DFT results

tetragonal Ca1 O6 Os2 (P4₂/mnm, No. 136), temperature: 300, grain: 50 by r²SCAN → four-phonon scattering rate of heat-carrying phonons normalized to their total rate at 300 K (Boltzmann equation, r2SCAN functional) 2.8 %, Λ at κ_cum/κ_L = 0.5 (r2SCAN phonon BTE, 300 K) 69.8 nm, ratio of polycrystalline to single-crystal lattice thermal conductivity for 50 nm grains at 300 K in r2SCAN 44 %